DFT results

* Tl2HgSe4 [Cmc21]: r²SCAN E_f -0.26 eV atom⁻¹
* VRhAs [Pnma]: r²SCAN E_f -0.62 eV atom⁻¹
* Sc2Mg4Ga3 [Amm2]: r²SCAN E_f -0.36 eV atom⁻¹
* CsCdP [P63/mmc]: r2SCAN+rVV10 E_f -0.46 eV atom⁻¹